Crystal, Space group, System, Functional, Remark, Result, expt.
SrGaBi, Pnma, "(110) facet, d_slab = 8.4 Å", vdW-DF3-opt1, -, computed bandgap 0.0 eV, -
ZrAg₄, I4/m, "(110) facet, d_slab = 9.2 Å", LDA, doubtful: it includes the strain energy of another functional's geometry, surface energy σ 1.8 J m⁻², -
W2Rh9Ga, P4/mmm, "In substituting for Ga, 1 in 4", r2SCAN, -, a 3.834 Å; cell parameter along the c axis 11.52 Å; avg. dopant–NN distance (12 neighbors) 2.786 Å; ΔV/V (per-atom volumes) 0.803 %, -
TiWSi, Pnma, -, vdW-DF-cx, doubtful: it includes the strain energy of another functional's geometry, formation energy per atom -0.6 eV/atom, -
Na₃CrH₆, R3̄, "Cd-on-Cr substitution, site fraction 1/7", r2SCAN, -, a 5.476 Å; cell parameter along the c axis 13.21 Å; avg. dopant–NN distance (6 neighbors) 1.909 Å; ΔV/V (per-atom volumes) 2.055 %, -
BaVS₃, Cmc2₁, -, AM05, -, electronic DOS in a window of about ±0.2 eV centered on the Fermi energy 0.607 states/eV per atom; degree of spin polarisation around E_F 76.85 %; maximum local spin moment 0.492 μ_B, -
Hf₃Zr₂S₆Se₄, P3m1, "La-on-Zr substitution (next to 6 S), site fraction 1/6", HSE06+D3(BJ), -, computed largest eigenvalue gap in the neighborhood of the Fermi level 1.012 eV; computed HOMO-LUMO energy gap ΔE_HL 0.000 eV, -
SrPdSn₃, I4mm, "neutral Sn on the Pd site, 25 atoms per supercell, pure elements as reference", HSE06, doubtful: it includes the strain energy of another functional's geometry, formation enthalpy 2.8 eV, -
Ba₂Zn₄Ga₃Ge, C222, "neutral missing Ga atom (5-fold site), 30 atoms per supercell, pure elements as reference", r2SCAN, -, formation enthalpy 1.5 eV, -
Rb₂SiH₅F, I4mm, -, HSE06, -, computed largest eigenvalue gap in the neighborhood of the Fermi level 3.927 eV; computed HOMO-LUMO energy gap ΔE_HL 3.927 eV, -
Ca3Mg4Sc, P4/mmm, "(110) surface, 10.7 Å film", r2SCAN+D3(BJ), -, WF 3.3 eV, -
LaNi₂Ga, P6₃/mmc, -, r2SCAN+rVV10, doubtful: it includes the strain energy of another functional's geometry, formation energy per atom -0.5 eV/atom, -
Ti₇Bi, I4/mmm, "Nb-on-Ti substitution (next to 4 Bi and 8 Ti), site fraction 1/28", OFR2, doubtful: it includes the strain energy of another functional's geometry, ΔE_sub 0.5 eV, -
wurtz-stannite Cu₂ZnSiS₄, -, "Fe-on-Cu substitution, site fraction 1/8", r2SCAN, -, computed largest eigenvalue gap in the neighborhood of the Fermi level 0.807 eV; computed HOMO-LUMO energy gap ΔE_HL 0.807 eV, "undoped Cu2ZnSiS4 (orthorhombic wurtz-stannite, Pmn21): optical gap = 3.25 eV (optical band edge)"
TiSn2Se6, C2/m, "sheet, 1 layer", r2SCAN+D3(BJ), -, CBM depth below vacuum 5.7 eV, -
Sc₂Te₃, Fddd, "(001) facet, d_slab = 6.1 Å", PBEsol, -, ionization potential 4.7 eV, -